According to HSE06 with spin–orbit coupling, In0.625Al0.375As0.9375P0.0625/InP on InP(001) has an electron barrier from the first layer into the second of -0.071 eV, a hole barrier from the first layer into the second of 0.256 eV, a computed first layer's gap of 1.199 eV and a computed second layer's gap of 1.384 eV.
According to HSE06 with spin–orbit coupling, the interface of Al₀.₅₆₂₅In₀.₄₃₇₅Sb with Ga₀.₃₁₂₅Al₀.₆₈₇₅Sb, coherently strained to (001)-oriented GaSb has an electron barrier from the first layer into the second of 0.031 eV, a hole barrier from the first layer into the second of 0.167 eV, a computed first layer's gap of 1.138 eV and a computed second layer's gap of 1.335 eV.
According to HSE06 with spin–orbit coupling, GaAs0.9375P0.0625/In0.25Ga0.75As0.4375P0.5625 on GaAs(001) has an electron barrier from the first layer into the second of 0.046 eV, a hole barrier from the first layer into the second of 0.198 eV, a computed first layer's gap of 1.354 eV and a computed second layer's gap of 1.598 eV.
At the HSE06 with spin–orbit coupling level, the interface of Ga₀.₁₈₇₅In₀.₈₁₂₅As with AlSb, coherently strained to (110)-oriented AlSb (remark: a layer has next to no gap) shows an electron barrier from the first layer into the second of 1.608 eV, a hole barrier from the first layer into the second of -0.086 eV, a computed first layer's gap of 0.022 eV and a computed second layer's gap of 1.543 eV.